Si2GeO6 in C2 by PBEsol → volumetric mass density 3.170 g/cm^3, average nearest-neighbor distance 1.639 angstrom, cell parameter a 8.664 angstrom, cell parameter along the b axis 4.933 angstrom, c 5.511 angstrom, lattice parameter β (conventional cell) 90.67 °
Al6As3P2Sb in P31m by PET-OMAD-S+D3(BJ) (machine-learned potential) → E_f -0.34 eV per atom